* Al2PAs (R3m, No. 160), neutral native P interstitial (P_i), 28-atom supercell under -1% (0001) biaxial strain ({111} of the parent cubic lattice): DFT (PBE) (remark: doubtful: the moment doesn't fit the electron count, so bands are partly filled on this k-mesh) total spin magnetic moment of the cell 0.865 μB, largest on-site spin moment 0.100 μB
* SnTiO4 (Pmn21, No. 31), neutral missing Sn atom (v_Sn), 24 atoms/cell: LDA+U total spin magnetic moment of the cell 3.938 μB, largest on-site spin moment 0.672 μB
* TaAs2 (C2/m), neutral As vacancy (5-fold site), 36-atom cell, As-rich: PET-MAD-S 1.6 (machine-learned potential) defect formation energy 2.87 eV
* Ag (Fm-3m), Pd substituting for Ag, 6.25% Pd: optB88-vdW density of electronic states g(E) within roughly 0.4 eV on either side of the Fermi level 0.278 states/eV per atom
* wurtzite AlP (P63mc), (11-20) surface, 15.5 Å film: PBEsol+D3(BJ) ionization energy 5.70 eV
* ScLaH4 (R-3m, No. 166), neutral missing H atom (v_H) (4-fold site), relative to the pure elements, supercell of 24 atoms: DFT-LDA (remark: doubtful: it includes the strain energy of another functional's geometry) defect formation energy 1.53 eV
* 2H-zinc sulfide, neutral missing S atom (v_S), -1% biaxial (0001) strain, 36-atom supercell, Zn-rich conditions: DFT (PBE) defect formation energy 1.84 eV
* Al3PSbAs (Cm, No. 8): DFT (PBE) direction-averaged hole mass mh (harmonic mean) 0.245 m0, ΔE_mix vs. Cm Al3PAs2 and Cm Al3PSb2 21.78 meV atom⁻¹
* SnVS4 (P2/m, No. 10): PBE+D3(BJ) unit-cell parameter a 5.420 Å, lattice constant b 3.443 Å, length of lattice vector c 6.266 Å, density ρ 4.232 g/cm3, ⟨dNN⟩ 2.408 Å, β (conventional cell) 90.73 deg
* Hg4Te3Se (P-43m, No. 215): Stillinger-Weber (force field) cell volume per atom 32.2 Å³ per atom
* InGaSbBi (R3m, No. 160): PET-MAD-S 1.6 (machine-learned potential) lowest zone-center optical phonon frequency (negative if imaginary) 37.21 cm⁻¹
* Ni3IrGe2Si2 (Pm, No. 6): DFT (PBEsol) formation energy per atom -0.49 eV per atom
* AlGa2InP4 (P-4m2, No. 115): DFT (PBE) theoretical largest eigenvalue gap in the neighborhood of the Fermi level 1.466 eV, theoretical E_LUMO − E_HOMO 1.466 eV
* (101)-oriented tetragonal titanium hydride surface, 5.0 Å thick film: DFT-LDA density of electronic states g(E) within roughly 0.2 eV on either side of the Fermi level 0.700 states/eV per atom
* Zr3Hf3N8 (R-3m, No. 166): DFT (PBEsol) electron effective mass 0.25 m0
* zincblende gallium nitride, neutral H at an interstitial site (H_i), supercell of 32 atoms, under nitrogen-rich conditions: r2SCAN meta-GGA (remark: doubtful) defect formation energy 3.18 eV